{"formula": "Cu2CaLi2As2", "sg": "R-3m", "xc": "r²SCAN", "plasma energy in r2SCAN [eV]": 1.79, "resistivity at 300 K of a square wire 8 nm wide in r2SCAN [μΩ cm]": 116.3, "phonon-limited resistivity at 77 K by Ziman's formula in r2SCAN [μΩ cm]": 9.87, "rise of the phonon-limited resistivity with temperature at 300 K in r2SCAN [% per K]": 0.373, "Drude lifetime of the electrons at 300 K [fs]": 23.5, "ratio of the highest to the lowest resistivity by direction in r2SCAN": 1.92}
{"formula": "HgBa2", "sg": "I4/mmm", "xc": "r²SCAN", "plasma energy in r2SCAN [eV]": 3.56, "resistivity at 300 K of a square wire 8 nm wide in r2SCAN [μΩ cm]": 49.5, "phonon-limited resistivity at 77 K by Ziman's formula in r2SCAN [μΩ cm]": 9.29, "rise of the phonon-limited resistivity with temperature at 300 K in r2SCAN [% per K]": 0.34, "Drude lifetime of the electrons at 300 K in r2SCAN [fs]": 9.9, "ratio of the highest to the lowest resistivity by direction": 1.22}
{"formula": "Hf3Te2", "sg": "I4/mmm", "xc": "r²SCAN", "plasma energy in r2SCAN [eV]": 2.99, "resistivity at 300 K of a square wire 8 nm wide in r2SCAN [μΩ cm]": 61.2, "phonon-limited resistivity at 77 K by Ziman's formula in r2SCAN [μΩ cm]": 13.21, "rise of the phonon-limited resistivity with temperature at 300 K in r2SCAN [% per K]": 0.34, "Drude lifetime of the electrons at 300 K in r2SCAN [fs]": 8.9, "ratio of the highest to the lowest resistivity by direction in r2SCAN": 11.41}
{"formula": "HgPd5As", "sg": "P4/mmm", "xc": "r²SCAN", "plasma energy in r2SCAN [eV]": 5.06, "resistivity at 300 K of a square wire 8 nm wide in r2SCAN [μΩ cm]": 24.9, "phonon-limited resistivity at 77 K by Ziman's formula in r2SCAN [μΩ cm]": 1.74, "rise of the phonon-limited resistivity with temperature at 300 K in r2SCAN [% per K]": 0.35, "Drude lifetime of the electrons at 300 K in r2SCAN [fs]": 20.6, "ratio of the highest to the lowest resistivity by direction in r2SCAN": 1.05}
{"formula": "Zr3O", "sg": "R-3c", "xc": "r²SCAN", "plasma energy in r2SCAN [eV]": 2.13, "resistivity at 300 K of a square wire 8 nm wide in r2SCAN [μΩ cm]": 54.9, "phonon-limited resistivity at 77 K by Ziman's formula in r2SCAN [μΩ cm]": 8.17, "rise of the phonon-limited resistivity with temperature at 300 K in r2SCAN [% per K]": 0.37, "Drude lifetime of the electrons at 300 K in r2SCAN [fs]": 18.7, "ratio of the highest to the lowest resistivity by direction": 2.30}
{"formula": "La2PI2", "sg": "P-3m1", "xc": "r²SCAN", "plasma energy in r2SCAN [eV]": 2.59, "resistivity at 300 K of a square wire 8 nm wide in r2SCAN [μΩ cm]": 55.1, "phonon-limited resistivity at 77 K by Ziman's formula in r2SCAN [μΩ cm]": 10.01, "rise of the phonon-limited resistivity with temperature at 300 K in r2SCAN [% per K]": 0.35, "Drude lifetime of the electrons at 300 K in r2SCAN [fs]": 13.3, "ratio of the highest to the lowest resistivity by direction": 69.72}
{"formula": "GaCa2Ge", "sg": "Amm2", "xc": "r²SCAN", "plasma energy in r2SCAN [eV]": 2.61, "resistivity at 300 K of a square wire 8 nm wide in r2SCAN [μΩ cm]": 28.8, "phonon-limited resistivity at 77 K by Ziman's formula in r2SCAN [μΩ cm]": 6.09, "rise of the phonon-limited resistivity with temperature at 300 K in r2SCAN [% per K]": 0.357, "Drude lifetime of the electrons at 300 K in r2SCAN [fs]": 19.6, "ratio of the highest to the lowest resistivity by direction in r2SCAN": 9.38}
{"formula": "NiAs-type TiSb", "sg": "P63/mmc", "xc": "r²SCAN", "plasma energy in r2SCAN [eV]": 2.92, "resistivity at 300 K of a square wire 8 nm wide in r2SCAN [μΩ cm]": 24.9, "phonon-limited resistivity at 77 K by Ziman's formula in r2SCAN [μΩ cm]": 5.31, "rise of the phonon-limited resistivity with temperature at 300 K in r2SCAN [% per K]": 0.37, "Drude lifetime of the electrons at 300 K in r2SCAN [fs]": 16.0, "ratio of the highest to the lowest resistivity by direction": 4.09}
{"formula": "Li2OsSi", "sg": "F-43m", "xc": "r²SCAN", "plasma energy in r2SCAN [eV]": 6.22, "resistivity at 300 K of a square wire 8 nm wide in r2SCAN [μΩ cm]": 24.6, "phonon-limited resistivity at 77 K by Ziman's formula in r2SCAN [μΩ cm]": 1.60, "rise of the phonon-limited resistivity with temperature at 300 K [% per K]": 0.387, "Drude lifetime of the electrons at 300 K in r2SCAN [fs]": 12.2, "ratio of the highest to the lowest resistivity by direction in r2SCAN": 1}
{"formula": "ZrAs", "sg": "Fm-3m", "xc": "r²SCAN", "plasma energy in r2SCAN [eV]": 6.12, "resistivity at 300 K of a square wire 8 nm wide in r2SCAN [μΩ cm]": 48.1, "phonon-limited resistivity at 77 K by Ziman's formula in r2SCAN [μΩ cm]": 8.13, "rise of the phonon-limited resistivity with temperature at 300 K in r2SCAN [% per K]": 0.35, "Drude lifetime of the electrons at 300 K in r2SCAN [fs]": 3.2, "ratio of the highest to the lowest resistivity by direction in r2SCAN": 1}
{"formula": "Zn2PtBa", "sg": "Cmcm", "xc": "r²SCAN", "plasma energy in r2SCAN [eV]": 4.18, "resistivity at 300 K of a square wire 8 nm wide in r2SCAN [μΩ cm]": 34.1, "phonon-limited resistivity at 77 K by Ziman's formula in r2SCAN [μΩ cm]": 6.72, "rise of the phonon-limited resistivity with temperature at 300 K in r2SCAN [% per K]": 0.344, "Drude lifetime of the electrons at 300 K in r2SCAN [fs]": 8.8, "ratio of the highest to the lowest resistivity by direction": 2.89}
{"formula": "CoZr6As2", "sg": "P-62m", "xc": "r²SCAN", "plasma energy in r2SCAN [eV]": 3.25, "resistivity at 300 K of a square wire 8 nm wide in r2SCAN [μΩ cm]": 35.9, "phonon-limited resistivity at 77 K by Ziman's formula in r2SCAN [μΩ cm]": 10.00, "rise of the phonon-limited resistivity with temperature at 300 K in r2SCAN [% per K]": 0.359, "Drude lifetime of the electrons at 300 K in r2SCAN [fs]": 7.5, "ratio of the highest to the lowest resistivity by direction in r2SCAN": 3.83}